DFT results

Sr2AlNbO6 (space group Fm-3m) was studied in PBEsol, where its atomic volume equals 12 Å^3/atom.
GaIn4P2As3 (space group Imm2) was studied in SOGGA, where its atomic volume equals 26 Å^3/atom.
Within PET-OMat-S (machine-learned potential), ZrTiAs2 (space group R-3m) is found to have an atomic volume of 19 Å^3/atom.
Within WC, BaPdO3 (space group Pm-3m) is found to have an atomic volume of 13 Å^3/atom.